Relaxed structures from a DFT study of interstitial H in amorphous In-Sc oxide (In:Sc = 5:1)

They can include metastable forms and reference structures, such as a clean host or a free molecule. Learned potentials proposed many of the starting structures, and made any amorphous part.

A periodic cell (HIn50O90Sc10, charge +1), relaxed in r2SCAN:
151
Lattice="12.5351 0 0 0 12.5351 0 0 0 12.5351" pbc="T T T"
In 5.35 12.003 0.055
In 9.028 1.302 0.201
Sc 10.6 7.293 0.271
O 9.461 11.759 0.258
O 6.96 0.794 0.388
O 8.433 3.487 0.409
O 5.742 4.537 0.396
In 0.975 4.585 0.476
Sc 7.564 5.477 0.466
O 1.497 1.092 0.564
In 4.225 9.218 0.597
O 2.068 9.088 0.682
In 1.712 11.454 0.709
In 5.874 2.515 0.768
O 4.249 1.16 0.858
O 2.93 3.586 0.932
O 7.447 7.477 0.889
In 3.968 5.552 1.052
O 9.628 5.638 1.191
H 8.963 8.622 1.173
O 9.767 9.156 1.375
O 12.293 11.207 1.531
O 11.836 3.996 1.636
In 8.061 10.723 1.573
O 1.902 5.906 1.818
O 4.392 7.539 1.818
O 4.953 10.838 1.824
O 11.798 7.373 2.07
O 9.497 1.698 2.209
In 1.339 7.895 2.226
In 2.68 1.69 2.263
Sc 8.564 3.481 2.504
O 7.4 5.165 2.567
O 6.594 2.687 2.757
O 2.246 11.921 2.765
In 10.906 5.714 3.05
In 7.723 7.237 3.022
O 7.763 9.309 3.127
O 7.934 12.034 3.161
O 4.183 5.168 3.304
Sc 10.793 8.846 3.29
Sc 9.867 0.26 3.526
O 0.414 9.293 3.541
In 0.27 11.47 3.511
In 12.021 3.047 3.637
O 1.648 2.924 3.656
In 4.143 11.611 3.738
O 9.642 7.212 3.811
O 10.601 10.876 3.826
O 11.858 0.938 3.924
O 3.927 1.322 3.923
O 9.986 3.951 3.863
In 2.117 5.12 3.857
In 4.474 7.437 3.977
In 6.007 4.489 4.089
O 2.311 7.333 4.092
In 7.064 1.244 4.152
O 0.039 5.187 4.272
O 6.39 6.63 4.513
O 5.061 9.503 4.538
In 7.05 10.469 4.622
O 5.938 12.264 4.962
O 9.032 1.137 5.098
O 7.352 3.155 5.224
In 0.824 8.263 5.317
In 2.885 2.37 5.422
O 11.164 8.576 5.4
O 0.227 11.439 5.61
O 3.559 11.365 5.791
O 11.714 3.027 5.857
In 9.483 3.676 5.99
O 2.228 4.391 5.969
In 10.7 10.542 5.97
O 8.531 10.947 6.013
In 12.144 1.044 6.105
O 5.211 4.552 6.149
O 4.356 7.22 6.199
O 10.585 5.426 6.402
Sc 0.025 4.939 6.496
In 9.887 7.342 6.643
In 4.262 9.339 6.554
In 6.372 6.535 6.704
O 7.869 8.03 6.729
O 2.054 9.265 6.726
O 1.609 1.195 6.78
O 0.485 6.903 6.804
In 5.066 12.454 6.948
O 4.298 1.916 6.953
In 1.832 11.431 6.963
In 8.668 0.464 7.087
O 10.762 12.378 7.051
In 6.452 3.229 7.201
O 7.825 5.015 7.213
In 3.619 5.357 7.308
O 5.976 10.619 7.502
O 9.248 2.435 7.699
O 6.693 1.128 7.769
O 10.217 9.39 7.822
In 8.031 9.871 7.785
In 1.288 8.159 8.354
In 2.844 1.688 8.512
O 3.413 11.988 8.479
O 0.16 4.596 8.577
O 4.401 8.932 8.582
O 0.61 10.927 8.614
O 5.334 5.989 8.675
O 8.778 11.699 8.742
O 2.536 6.486 8.761
O 9.71 6.758 8.797
O 3.283 3.724 8.929
In 11.192 11.635 8.995
O 6.801 3.515 9.325
In 8.187 5.296 9.266
O 11.682 1.064 9.496
In 11.336 5.678 9.647
Sc 5.49 10.211 9.588
In 10.019 2.27 9.654
O 12.247 7.672 9.662
In 10.343 8.594 9.798
O 7.388 9.456 9.776
In 6.553 1.476 9.95
In 1.806 4.822 9.925
In 4.111 7.384 9.913
O 2.227 9.03 10.112
In 2.118 11.239 10.139
O 9.789 4.251 10.231
O 2.154 0.962 10.328
In 5.393 4.594 10.507
O 6.007 12.042 10.464
O 8.511 1.119 10.628
O 10.351 10.563 10.56
In 8.284 11.374 10.8
O 7.16 6.025 10.975
O 5.027 2.499 11.098
O 1.149 3.295 11.309
O 5.153 8.716 11.27
In 0.171 1.291 11.352
O 3.982 5.827 11.351
O 9.26 7.93 11.422
In 1.04 8.066 11.484
Sc 7.255 8.217 11.545
O 0.38 11.592 11.471
O 1.427 6.072 11.568
O 11.396 5.722 11.772
In 3.033 2.164 11.854
O 10.838 2.179 11.9
O 3.436 11.129 11.93
O 11.832 8.78 12.191
O 7.106 10.311 12.339
Sc 10.428 4.123 12.486
Sc 11.241 10.662 12.482

A periodic cell (HIn50O90Sc10, charge +1), relaxed in HSE06:
151
Lattice="12.5351 0 0 0 12.5351 0 0 0 12.5351" pbc="T T T"
In 5.337 12.005 0.065
In 9.019 1.303 0.208
Sc 10.615 7.31 0.251
O 9.471 11.763 0.252
O 6.942 0.815 0.378
O 5.768 4.526 0.422
O 8.471 3.495 0.451
In 1.003 4.603 0.465
Sc 7.593 5.476 0.495
O 1.498 1.107 0.558
In 4.213 9.206 0.606
O 2.073 9.051 0.674
In 1.71 11.477 0.703
O 4.24 1.169 0.845
In 5.854 2.513 0.792
O 2.943 3.592 0.917
O 7.462 7.471 0.898
In 3.995 5.554 1.069
O 9.65 5.671 1.159
H 8.979 8.594 1.216
O 9.774 9.14 1.394
O 12.303 11.185 1.521
O 11.861 4.012 1.62
In 8.098 10.703 1.569
O 1.927 5.902 1.818
O 4.402 7.538 1.836
O 4.9 10.842 1.813
O 11.822 7.371 2.048
In 2.669 1.704 2.244
O 9.457 1.668 2.226
In 1.353 7.885 2.229
Sc 8.553 3.452 2.534
O 7.434 5.159 2.587
O 6.576 2.677 2.783
O 2.222 11.903 2.759
In 10.919 5.711 3.014
In 7.732 7.238 3.03
O 7.718 9.305 3.11
O 7.927 12.015 3.147
O 4.199 5.159 3.322
Sc 10.821 8.829 3.293
Sc 9.855 0.238 3.531
O 0.419 9.273 3.549
In 0.257 11.453 3.502
O 1.641 2.928 3.64
In 12.029 3.051 3.628
In 4.109 11.619 3.739
O 10.011 3.947 3.841
O 9.662 7.212 3.762
O 10.597 10.861 3.827
O 11.838 0.939 3.914
O 3.872 1.299 3.906
In 2.127 5.121 3.858
In 4.483 7.438 3.993
In 6.026 4.5 4.107
O 2.319 7.332 4.091
In 7.07 1.232 4.153
O 0.044 5.181 4.257
O 6.397 6.629 4.517
O 5.062 9.492 4.568
In 7.033 10.477 4.6
O 5.92 12.27 4.945
O 8.999 1.085 5.1
O 7.41 3.179 5.212
In 0.834 8.264 5.321
In 2.854 2.348 5.409
O 11.16 8.57 5.413
O 0.212 11.43 5.596
O 3.547 11.345 5.789
O 11.706 3.021 5.851
O 2.251 4.383 5.949
In 9.518 3.692 5.982
In 10.677 10.529 5.97
O 8.504 10.917 6.01
In 12.12 1.03 6.079
O 5.262 4.531 6.181
O 4.373 7.206 6.214
O 10.589 5.446 6.395
Sc 0.026 4.947 6.476
In 4.259 9.329 6.573
In 6.375 6.528 6.717
In 9.886 7.352 6.683
O 2.047 9.259 6.744
O 1.568 1.188 6.755
O 0.52 6.89 6.784
O 7.867 8.009 6.77
O 4.24 1.873 6.93
In 5.046 12.454 6.938
In 1.815 11.426 6.95
O 10.746 12.37 7.038
In 8.649 0.457 7.09
In 6.553 3.249 7.218
O 7.845 5.038 7.249
In 3.645 5.306 7.32
O 5.953 10.637 7.523
O 9.224 2.438 7.68
O 6.672 1.149 7.767
O 10.187 9.378 7.822
In 8.011 9.868 7.789
In 1.321 8.107 8.351
In 2.806 1.67 8.484
O 3.378 11.989 8.47
O 0.144 4.623 8.562
O 4.422 8.913 8.596
O 0.596 11.012 8.609
O 5.346 5.964 8.697
O 8.757 11.703 8.734
O 2.573 6.465 8.767
O 9.723 6.761 8.82
O 3.217 3.701 8.883
In 11.188 11.677 8.991
In 8.202 5.313 9.292
O 6.823 3.514 9.351
O 11.638 1.096 9.512
O 12.254 7.673 9.637
Sc 5.484 10.214 9.598
In 9.973 2.278 9.653
In 11.338 5.687 9.654
In 10.367 8.611 9.8
O 7.376 9.476 9.784
In 1.784 4.808 9.899
In 4.148 7.361 9.915
In 6.531 1.477 9.959
O 2.193 9.052 10.089
In 2.096 11.257 10.132
O 9.797 4.249 10.228
O 2.141 0.986 10.319
O 10.356 10.588 10.537
O 5.989 12.046 10.482
O 8.49 1.12 10.632
In 5.441 4.606 10.553
In 8.283 11.377 10.795
O 7.188 6.019 10.998
O 5.016 2.522 11.092
In 0.16 1.319 11.348
O 1.146 3.307 11.311
O 5.155 8.723 11.287
O 4.039 5.848 11.382
O 9.268 7.967 11.416
O 1.445 6.072 11.537
In 1.048 8.065 11.469
O 0.371 11.631 11.473
Sc 7.268 8.238 11.568
In 3.03 2.171 11.84
O 11.402 5.733 11.759
O 10.826 2.182 11.92
O 3.406 11.143 11.928
O 11.838 8.799 12.151
O 7.127 10.321 12.346
Sc 10.445 4.131 12.492
Sc 11.259 10.681 12.456

A periodic cell (HIn50O90Sc10, charge +1), relaxed in r2SCAN:
151
Lattice="12.5351 0 0 0 12.5351 0 0 0 12.5351" pbc="T T T"
O 9.336 11.731 0.091
In 9.011 1.32 0.17
O 6.904 10.104 0.244
In 5.356 12 0.168
Sc 10.459 7.437 0.348
O 6.941 0.839 0.363
O 8.446 3.485 0.398
O 5.699 4.516 0.373
Sc 7.513 5.428 0.439
In 0.973 4.553 0.478
In 4.041 9.236 0.498
O 1.482 1.127 0.557
O 1.921 9.105 0.619
In 1.677 11.505 0.702
In 5.835 2.52 0.781
O 4.231 1.155 0.882
O 2.931 3.576 0.922
O 7.212 7.369 0.856
H 6.472 9.58 0.944
In 3.953 5.561 1.035
O 9.579 5.68 1.184
O 10.079 9.33 1.396
O 12.26 11.332 1.51
O 11.81 4.016 1.623
In 8.437 10.587 1.657
O 1.896 5.864 1.821
O 4.196 7.597 1.788
O 4.774 10.8 1.837
O 11.863 7.365 2.013
O 9.497 1.665 2.183
In 1.405 7.87 2.216
In 2.666 1.69 2.277
Sc 8.582 3.467 2.489
O 7.397 5.12 2.556
O 6.604 2.669 2.747
O 2.22 11.969 2.766
In 7.779 7.19 2.945
In 10.942 5.719 2.997
O 7.704 9.246 3.087
O 7.987 11.989 3.136
Sc 10.879 8.854 3.231
O 4.205 5.189 3.282
Sc 9.897 0.279 3.542
O 0.471 9.31 3.508
In 0.264 11.485 3.504
O 1.655 2.932 3.665
In 12.027 3.067 3.652
O 9.693 7.232 3.726
In 4.118 11.609 3.741
O 10.619 10.893 3.835
O 11.872 0.963 3.937
O 3.931 1.323 3.933
O 9.993 3.96 3.857
In 2.135 5.12 3.866
In 4.499 7.449 3.944
In 7.081 1.218 4.115
In 6.017 4.483 4.082
O 2.328 7.32 4.1
O 0.046 5.184 4.265
O 6.42 6.637 4.473
O 5.07 9.501 4.539
In 7.069 10.453 4.58
O 5.955 12.248 4.935
O 9.026 1.139 5.086
O 7.348 3.135 5.218
In 0.839 8.276 5.297
In 2.902 2.371 5.433
O 11.194 8.581 5.41
O 0.257 11.449 5.606
O 3.586 11.373 5.801
O 11.721 3.035 5.869
In 9.48 3.71 5.986
O 2.244 4.383 5.973
In 10.7 10.535 5.965
O 8.529 10.916 6.001
In 12.176 1.053 6.111
O 5.218 4.545 6.135
O 4.38 7.212 6.176
O 10.59 5.451 6.428
Sc 0.027 4.947 6.492
In 4.287 9.328 6.543
In 6.393 6.527 6.667
In 9.929 7.379 6.709
O 2.083 9.268 6.707
O 1.643 1.19 6.803
O 0.533 6.893 6.77
O 7.882 8.017 6.776
In 5.102 12.45 6.931
O 4.324 1.912 6.961
In 1.86 11.431 6.959
O 10.778 12.382 7.025
In 8.678 0.476 7.059
In 6.452 3.207 7.191
O 7.829 4.999 7.196
In 3.635 5.374 7.288
O 5.995 10.622 7.526
O 9.247 2.445 7.677
O 6.701 1.108 7.8
O 10.224 9.381 7.848
In 8.035 9.864 7.803
In 1.317 8.155 8.323
In 2.894 1.677 8.531
O 3.49 11.955 8.522
O 0.139 4.585 8.571
O 4.418 8.925 8.566
O 0.645 10.916 8.597
O 5.331 5.992 8.658
O 2.536 6.466 8.75
O 8.809 11.707 8.672
O 9.691 6.781 8.848
O 3.322 3.727 8.955
In 11.235 11.639 8.961
In 8.175 5.285 9.248
O 6.778 3.506 9.315
O 11.695 1.073 9.466
In 10.038 2.285 9.626
O 12.266 7.646 9.58
Sc 5.441 10.259 9.582
In 11.325 5.682 9.652
In 1.785 4.799 9.9
In 4.09 7.393 9.901
In 10.393 8.604 9.872
O 7.38 9.575 9.875
In 6.542 1.467 9.982
O 2.228 8.994 10.121
In 2.11 11.221 10.148
O 9.777 4.251 10.215
O 2.151 0.952 10.316
In 5.318 4.568 10.438
O 10.381 10.609 10.527
O 8.521 1.149 10.586
O 6.117 11.992 10.601
In 8.34 11.432 10.689
O 7.143 6.012 10.944
O 4.993 2.473 11.077
O 5.115 8.758 11.242
In 0.15 1.287 11.341
O 1.133 3.283 11.294
O 3.986 5.852 11.348
In 0.971 8.007 11.443
O 9.166 8.039 11.448
Sc 7.191 8.108 11.517
O 0.389 11.595 11.457
O 1.395 6.026 11.555
O 11.294 5.835 11.758
In 3.014 2.148 11.854
O 10.828 2.205 11.878
O 3.427 11.145 11.929
O 11.732 8.767 11.981
Sc 10.413 4.192 12.456
Sc 11.208 10.616 12.514

A periodic cell (HIn50O90Sc10, charge +1), relaxed in HSE06:
151
Lattice="12.5351 0 0 0 12.5351 0 0 0 12.5351" pbc="T T T"
O 9.322 11.726 0.079
In 8.997 1.317 0.177
In 5.337 12.014 0.16
Sc 10.476 7.442 0.336
O 6.893 10.107 0.275
O 6.918 0.861 0.352
O 8.478 3.486 0.439
O 5.724 4.511 0.401
O 1.485 1.139 0.549
In 0.999 4.576 0.462
Sc 7.547 5.421 0.472
In 4.035 9.224 0.504
O 1.934 9.059 0.613
In 1.671 11.524 0.69
In 5.816 2.523 0.805
O 4.22 1.166 0.864
O 2.942 3.586 0.904
O 7.246 7.353 0.874
In 3.979 5.57 1.05
H 6.403 9.698 1.006
O 9.601 5.697 1.159
O 10.099 9.337 1.394
O 12.269 11.317 1.498
O 11.841 4.027 1.606
In 8.449 10.564 1.654
O 1.921 5.87 1.815
O 4.241 7.595 1.8
O 4.768 10.804 1.825
O 11.866 7.361 2.007
O 9.463 1.634 2.195
In 1.394 7.861 2.216
In 2.654 1.696 2.257
Sc 8.572 3.434 2.52
O 7.432 5.11 2.58
O 6.587 2.657 2.773
O 2.205 11.945 2.751
In 10.946 5.711 2.975
In 7.781 7.192 2.959
O 7.713 9.243 3.097
O 7.986 11.97 3.124
Sc 10.88 8.844 3.234
O 4.217 5.183 3.298
Sc 9.887 0.258 3.546
O 0.461 9.292 3.514
In 0.255 11.468 3.493
O 1.652 2.933 3.645
In 12.038 3.068 3.642
O 9.704 7.224 3.691
In 4.095 11.613 3.738
O 10.016 3.947 3.837
O 10.618 10.884 3.839
O 11.854 0.963 3.925
O 3.88 1.297 3.915
In 2.142 5.122 3.861
In 4.502 7.446 3.957
In 7.088 1.205 4.119
In 6.035 4.495 4.099
O 2.33 7.323 4.09
O 0.051 5.175 4.249
O 6.422 6.635 4.48
O 5.081 9.486 4.564
In 7.061 10.459 4.566
O 5.941 12.251 4.92
O 8.998 1.093 5.088
O 7.401 3.159 5.21
In 0.841 8.278 5.297
In 2.877 2.352 5.419
O 11.185 8.578 5.422
O 0.248 11.442 5.589
O 3.58 11.348 5.795
O 11.716 3.029 5.86
O 2.266 4.376 5.948
In 9.509 3.721 5.98
In 10.681 10.524 5.966
O 8.51 10.893 6.001
In 12.156 1.04 6.084
O 5.262 4.527 6.162
O 4.391 7.198 6.189
O 10.588 5.468 6.409
Sc 0.021 4.953 6.472
In 4.283 9.316 6.558
In 6.39 6.523 6.682
O 0.554 6.882 6.748
In 9.919 7.384 6.737
O 2.074 9.258 6.721
O 1.607 1.182 6.772
O 7.875 8.001 6.819
O 4.276 1.87 6.936
In 1.848 11.423 6.942
In 5.086 12.448 6.923
O 10.772 12.373 7.017
In 8.669 0.476 7.065
In 6.535 3.228 7.205
O 7.842 5.022 7.231
In 3.654 5.323 7.3
O 5.984 10.645 7.551
O 9.237 2.448 7.663
O 6.686 1.133 7.793
O 10.194 9.37 7.848
In 8.02 9.867 7.807
In 1.335 8.105 8.316
In 2.853 1.657 8.5
O 3.446 11.959 8.504
O 0.117 4.616 8.555
O 4.455 8.908 8.573
O 0.638 10.986 8.59
O 5.331 5.968 8.681
O 2.562 6.447 8.748
O 8.797 11.713 8.665
O 3.246 3.701 8.896
O 9.705 6.779 8.864
In 11.241 11.672 8.962
O 6.797 3.512 9.337
In 8.193 5.3 9.273
O 11.658 1.098 9.485
In 10.003 2.293 9.629
O 12.264 7.656 9.563
Sc 5.455 10.252 9.596
In 11.328 5.694 9.668
In 1.763 4.783 9.869
In 4.111 7.377 9.896
In 10.398 8.617 9.869
O 7.385 9.596 9.896
In 6.521 1.478 9.986
O 2.209 9.005 10.093
In 2.095 11.234 10.137
O 9.786 4.25 10.217
O 2.147 0.971 10.31
In 5.377 4.595 10.49
O 10.391 10.624 10.508
O 8.499 1.155 10.588
O 6.098 12.003 10.602
In 8.345 11.446 10.677
O 7.169 6.01 10.97
O 4.984 2.506 11.068
In 0.143 1.306 11.34
O 1.127 3.293 11.294
O 5.117 8.757 11.254
O 4.036 5.875 11.374
In 0.981 8.007 11.424
O 9.174 8.062 11.449
O 1.411 6.026 11.515
O 0.385 11.621 11.457
Sc 7.201 8.124 11.564
In 3.01 2.165 11.837
O 11.31 5.832 11.757
O 10.815 2.198 11.896
O 3.402 11.143 11.933
O 11.748 8.773 11.97
Sc 10.432 4.188 12.468
Sc 11.211 10.617 12.501

A periodic cell (HIn50O90Sc10, charge -1), relaxed in r2SCAN:
151
Lattice="12.5351 0 0 0 12.5351 0 0 0 12.5351" pbc="T T T"
Sc 11.037 10.715 0.032
In 5.496 12 0.118
In 9.068 1.303 0.166
O 9.243 11.721 0.194
O 6.983 0.919 0.281
O 5.703 4.559 0.397
In 0.85 4.72 0.427
Sc 10.53 7.5 0.408
O 1.503 1.091 0.514
O 8.442 3.51 0.472
Sc 7.543 5.448 0.52
In 4.289 9.186 0.6
In 5.828 2.538 0.743
O 2.118 9.135 0.711
O 4.249 1.117 0.803
In 1.498 11.49 0.751
O 2.932 3.562 0.928
O 7.306 7.398 0.933
In 3.909 5.521 1.009
O 9.601 5.755 1.235
O 9.904 9.267 1.485
In 8.11 10.426 1.601
O 12.149 11.334 1.589
O 11.797 4.022 1.667
O 1.872 5.883 1.812
O 4.285 7.487 1.796
O 4.839 10.858 1.8
O 11.856 7.383 2.131
O 9.499 1.644 2.209
In 2.66 1.703 2.216
In 1.399 7.908 2.228
Sc 8.543 3.405 2.554
O 7.421 5.106 2.604
O 6.551 2.635 2.731
O 2.161 11.938 2.733
In 7.774 7.196 3.024
In 10.91 5.721 3.066
O 7.965 11.937 3.092
O 7.58 9.234 3.237
O 4.15 5.124 3.296
Sc 10.844 8.889 3.29
Sc 9.85 0.168 3.531
O 0.504 9.351 3.534
O 1.601 2.903 3.632
In 0.236 11.503 3.597
In 11.988 3.023 3.694
In 4.069 11.56 3.698
In 2.081 5.082 3.846
O 3.851 1.296 3.874
O 9.98 3.938 3.881
O 9.666 7.221 3.882
O 10.655 10.868 3.937
O 11.822 0.934 4.042
In 4.451 7.413 3.954
In 7.11 1.163 4.073
In 5.98 4.447 4.059
O 2.287 7.28 4.104
O 0.016 5.147 4.303
O 4.829 9.472 4.431
O 6.358 6.595 4.476
In 6.947 10.424 4.755
O 5.869 12.28 4.819
O 9.034 1.061 5.109
O 7.374 3.118 5.15
In 0.85 8.287 5.314
In 2.827 2.308 5.391
O 11.244 8.59 5.422
O 0.189 11.45 5.717
O 3.497 11.404 5.76
O 11.691 3.022 5.933
O 2.215 4.348 5.949
In 9.474 3.697 6
O 8.597 10.927 5.997
O 5.243 4.53 6.132
In 10.706 10.524 6.108
O 4.35 7.202 6.219
In 12.054 1.04 6.278
O 10.599 5.433 6.412
Sc 0.027 4.938 6.549
In 9.888 7.35 6.601
In 4.255 9.318 6.553
In 6.372 6.49 6.66
O 7.843 7.961 6.706
O 1.577 1.198 6.811
O 0.529 6.89 6.779
O 2.06 9.278 6.776
O 6.055 10.476 6.837
O 4.286 1.902 6.876
In 5.089 12.423 6.858
In 1.841 11.459 6.992
In 8.686 0.386 7.111
In 6.485 3.178 7.146
O 7.853 4.967 7.171
In 3.627 5.295 7.255
O 10.792 12.302 7.346
O 6.668 1.112 7.71
O 9.223 2.408 7.666
O 10.088 9.257 7.756
In 7.903 9.806 7.769
In 1.281 8.103 8.352
O 3.54 12.06 8.425
In 2.878 1.694 8.492
O 0.22 4.716 8.646
O 5.393 5.984 8.642
O 2.604 6.488 8.67
O 4.608 9.121 8.651
O 8.386 11.633 8.682
O 9.739 6.726 8.803
O 0.808 11.025 8.775
O 3.291 3.72 8.868
In 8.214 5.303 9.23
O 11.854 1.416 9.33
O 6.846 3.493 9.279
In 11.514 11.853 9.374
In 10.057 2.371 9.608
O 12.232 7.768 9.673
In 10.266 8.608 9.745
In 11.386 5.747 9.764
In 4.151 7.385 9.809
O 7.386 9.358 9.835
In 6.637 1.457 9.918
In 1.941 4.908 9.972
O 2.347 8.914 10.055
Sc 5.485 10.106 10.114
In 2.485 11.212 10.112
O 2.214 0.938 10.336
O 9.806 4.321 10.255
In 5.446 4.577 10.462
O 10.258 10.546 10.455
O 6.177 12.05 10.471
O 8.627 1.143 10.557
In 8.272 11.344 10.751
O 5.056 2.501 11.049
O 7.197 5.95 10.984
O 3.878 5.666 11.195
In 0.152 1.508 11.34
O 1.208 3.388 11.319
O 9.289 7.91 11.436
O 5.205 8.377 11.356
O 12.076 12.078 11.446
In 1.044 8.209 11.486
O 4.071 10.818 11.55
O 1.431 6.205 11.562
Sc 7.296 8.109 11.597
H 1.489 10.88 11.627
In 3.065 2.184 11.826
O 10.809 2.321 11.901
O 11.441 5.779 11.887
O 11.846 8.895 12.218
O 6.968 10.208 12.381
Sc 10.38 4.218 12.533

A periodic cell (HIn50O90Sc10, charge -1), relaxed in HSE06:
151
Lattice="12.5351 0 0 0 12.5351 0 0 0 12.5351" pbc="T T T"
Sc 11.002 10.745 0.024
In 5.481 11.948 0.112
In 8.935 1.329 0.202
O 9.207 11.751 0.161
O 6.853 0.99 0.341
O 5.784 4.559 0.33
In 0.668 4.944 0.332
Sc 10.51 7.551 0.398
O 8.475 3.54 0.54
Sc 7.574 5.469 0.549
O 1.377 1.324 0.585
O 2.161 8.859 0.632
In 4.259 9.134 0.582
O 4.113 0.909 0.717
In 1.284 11.783 0.69
In 5.581 2.538 0.843
O 7.354 7.426 0.942
O 3.465 3.378 1.042
In 3.981 5.492 1.018
O 9.608 5.811 1.186
O 9.935 9.306 1.487
O 11.769 4.062 1.634
In 8.105 10.396 1.605
O 12.03 11.421 1.622
O 1.926 5.755 1.743
O 4.37 7.435 1.804
O 4.81 10.786 1.796
O 11.886 7.351 2.068
O 9.385 1.617 2.248
In 2.687 1.67 2.236
In 1.411 7.832 2.208
Sc 8.491 3.391 2.608
O 7.421 5.117 2.615
O 2.094 11.951 2.697
O 6.474 2.64 2.78
In 10.911 5.71 3.017
In 7.773 7.201 3.038
O 7.969 11.9 3.075
Sc 10.862 8.877 3.297
O 7.579 9.227 3.255
O 4.173 5.137 3.359
Sc 9.847 0.134 3.517
O 0.495 9.309 3.509
O 1.607 2.887 3.619
In 0.228 11.466 3.598
In 12 3.029 3.667
In 4.032 11.517 3.671
O 10.005 3.938 3.848
In 2.099 5.045 3.834
O 9.695 7.227 3.801
O 3.816 1.223 3.89
O 11.8 0.939 4.025
In 7.117 1.129 4.033
In 4.464 7.381 3.96
O 10.654 10.841 3.965
In 6.003 4.455 4.109
O 2.278 7.246 4.061
O 0.029 5.128 4.264
O 4.818 9.435 4.447
O 6.386 6.589 4.509
In 6.937 10.421 4.757
O 5.864 12.263 4.788
O 8.995 0.985 5.096
O 7.485 3.164 5.118
In 0.855 8.271 5.296
In 2.795 2.265 5.389
O 11.244 8.576 5.444
O 0.184 11.43 5.709
O 3.485 11.373 5.744
O 11.686 3.02 5.921
O 2.241 4.326 5.927
In 9.529 3.734 5.979
O 8.589 10.892 6.005
In 10.699 10.517 6.121
In 12.038 1.023 6.218
O 5.325 4.477 6.19
O 4.364 7.163 6.221
O 10.631 5.461 6.414
Sc 0.054 4.934 6.533
In 4.256 9.292 6.549
In 6.383 6.487 6.69
O 0.587 6.864 6.747
In 9.904 7.362 6.674
O 1.528 1.175 6.802
O 7.86 7.945 6.76
O 2.049 9.265 6.763
O 6.041 10.485 6.835
In 5.068 12.426 6.822
O 4.21 1.837 6.858
In 1.839 11.447 6.986
In 8.671 0.377 7.097
In 6.67 3.202 7.18
O 7.907 5.011 7.213
In 3.667 5.227 7.257
O 10.798 12.325 7.342
O 9.163 2.427 7.632
O 6.64 1.137 7.704
O 10.086 9.277 7.777
In 7.894 9.812 7.773
In 1.331 8.051 8.331
O 3.525 12.054 8.429
In 2.849 1.658 8.481
O 0.233 4.735 8.641
O 4.633 9.058 8.627
O 5.432 5.949 8.669
O 2.662 6.469 8.658
O 8.377 11.648 8.666
O 3.213 3.683 8.806
O 9.765 6.759 8.841
O 0.825 11.126 8.794
O 6.892 3.502 9.335
In 8.231 5.356 9.265
O 11.753 1.468 9.413
In 11.553 11.922 9.39
In 9.933 2.385 9.608
O 12.238 7.798 9.614
In 11.413 5.774 9.744
In 4.204 7.34 9.798
In 10.315 8.671 9.762
O 7.394 9.395 9.841
In 6.558 1.461 9.931
In 1.973 4.895 9.954
O 2.309 8.984 10.001
Sc 5.475 10.092 10.078
In 2.473 11.236 10.136
O 9.824 4.336 10.247
O 2.157 0.963 10.348
O 10.293 10.639 10.443
O 6.185 12.039 10.475
O 8.544 1.172 10.584
In 5.513 4.574 10.553
In 8.262 11.366 10.727
O 4.993 2.499 11.013
O 7.244 5.993 11.004
O 3.876 5.628 11.196
O 5.223 8.353 11.339
In 0.084 1.622 11.366
O 1.268 3.466 11.432
O 1.383 6.259 11.423
O 9.301 8.011 11.427
In 1.038 8.265 11.44
O 4.108 10.759 11.476
O 12.219 12.098 11.503
Sc 7.305 8.141 11.613
In 3.04 2.172 11.832
O 10.73 2.315 11.945
O 11.416 5.801 11.865
H 1.865 10.826 11.92
O 11.829 8.945 12.166
O 6.97 10.206 12.404
Sc 10.329 4.215 12.526
